Simulation summary

* wurtzite GaN [P63mc], at 9 GPa: PBE length of lattice vector a 3.168 angstrom, unit cell dimension c 5.162 angstrom, density ρ 6.196 g/cm^3, ⟨d$_{NN}$⟩ 1.937 angstrom, minimum first-shell distance around Ga 1.937 angstrom, longest Ga–neighbour distance in the first coordination sphere 1.944 angstrom [measured: GaN (P63mc) at ambient pressure: density 6.095 g/cm³; GaN (hexagonal, P63mc) at ambient pressure: a = 3.18, c = 5.166 Å]
* cesium hexabromoselenate [Fm$\bar{3}$m], -1% biaxial strain in the (001) plane: PET-OMat-S (machine-learned potential) average volume per atom 38.2 Å³ per atom
* AlIn$_2$O$_6$Sc [R3]: HSE06 theoretical band gap E$_g$ 3.96 eV
* FeInO$_3$ [R32]: r2SCAN (remark: not the ground state) theoretical band gap E$_g$ 1.25 eV
* silver: LDA electronic density of states at the Fermi level N(E$_F$) 0.258 states/eV per atom, average Fermi velocity 14.39 10⁵ m/s, isotropic shear modulus μ (Hill approximation) 37.41 GPa, VRH Young's modulus 103.0 GPa, second-order elastic constant C$_{11}$ 165.0 GPa, second-order elastic constant C$_{12}$ 125.4 GPa [measured: shear modulus 30.3 GPa (fcc), Young's modulus 82.7 GPa (isotropic), C11 124 GPa (A1, single crystal, 298 K, adiabatic), C12 93 GPa (cubic, single crystal, 298 K, adiabatic)]
* MgGeZn2O4 [Cm]: PBEsol formation enthalpy -1.61 eV atom⁻¹
* ordered BaZr$_{0.5}$Ti$_{0.5}$O$_3$ [P4/mmm], -1% biaxial strain in the (110) plane: PBEsol strain energy 3.396 meV atom⁻¹, average in-plane stress (tensile positive) -3.789 GPa
* MgO$_4$Sn$_3$ [P4mm]: LDA CBM effective mass 0.50 m0